Calculated properties

monoclinic Ge3AsP2 (C2/m, No. 12) by an optimally tuned hybrid (PBE-based, with a spin-orbit correction) => excess of the minimum direct energy gap over Eg as predicted by the optimally tuned hybrid 0.06 eV
orthorhombic ZnPtHf(1 0 2) (Pnma, No. 62) by DFT-PBEsol => E_vac − EF 3.91 eV
monoclinic ReSr2N3 (C2/c, No. 15) by DFT-r2SCAN => volume 16.0 Å3/atom
Cu2ZnIn2S5 (Cm), V on In's site by r²SCAN, against HSE06's band edges => donor transition level below the conduction band minimum 0.86 eV, depth of the defect's deepest level from the nearer band edge 0.30 eV, defect-related photoluminescence (PL) peak energy 0.74 eV, classical capture barrier height in the configuration coordinate diagram 1.10 eV
orthorhombic In3Pd5(2 0 1) (Pbam, No. 55) by DFT-r2SCAN => r²SCAN ΔE_ads(H) -0.56 eV, r²SCAN ΔE_ads(S) -1.12 eV, hydrogen adsorption energy minus sulfur adsorption energy with the r2SCAN meta-GGA functional 0.56 eV
tetragonal Ga2Sr3O6 (I4/mmm, No. 139), Na on the Sr site (Na_{Sr}) by derived from HSE06, and from the study of a defect (r²SCAN, against HSE06's band edges, with one trapped carrier's self-interaction removed) => ΔE between dopant acceptor level EA and nearest band edge 0.59 eV
AgCuZnSiTe4 (I-4) by DFT-HSE06 => calculated minimum vertical gap between the valence and conduction bands 0.98 eV, calculated band gap with SOC 0.75 eV
monoclinic Ti2ScO5 (Cc, No. 9) by r²SCAN+U => formation energy of a surface O vacancy 4.67 eV
HgBeSe2 (I-42d) by r²SCAN+rVV10 => Eb (hydrogenic donor) 9.8 meV, orbit radius of a donor electron in the hydrogenic model 48.8 Å, effective static dielectric constant seen by a point charge 14.9
Ga15AlMo8O48 (Fmm2) by r²SCANh => formation enthalpy -2.04 eV per atom
monoclinic Sn2Cd3Cs(0 0 1) (C2/m, No. 12) by DFT-r2SCAN => r²SCAN adsorption energy E_ads of molecularly adsorbed H2O -0.59 eV
tetragonal ScBa2O4 (I4/mmm, No. 139) by DFT-r2SCAN => calculated energy gap 0.00 eV
TiNb2C2 (R-3m) by DFT-r2SCAN => net spin moment 0.00 μ_B/atom
BaCdSiSe4 (Ama2) by evGW0 from r²SCAN => lowest direct quasiparticle bandgap at the evGW₀ level 3.96 eV
tetragonal Lu2PbO2(1 0 5) (I4/mmm, No. 139) by DFT-r2SCAN => E_vac − EF 3.65 eV
orthorhombic Hf3MgN (Cmcm, No. 63) by r²SCAN, Reuss's bound at 300 K => r2SCAN-calculated K_Reuss at 300 K 114.9 GPa